Computed values

| crystal | case | theory | largest N-Ti-N angle [degrees] |
|---|---|---|---|
| gaseous TiCp(NH2)3 | name: triamido(cyclopentadienyl)titanium | ωB97X-D3(BJ) | 113 |